Task: estimate the DFT-HSE06 result for near-interfacial V_O defect containing 2 added F atoms, a-SiO2 on a-InGaZnO4 (2.2 Å into the a-InGaZnO4 from interface 1) (remark: one site in one model; not checked against measurements).
Answer: binding energy of 2 F relative to free atoms (positive = bound), in charge state 0 before and after 9.12 eV and Eb relative to 2 free F atoms (positive if bound), EF at the CBM of a-InGaZnO4 9.12 eV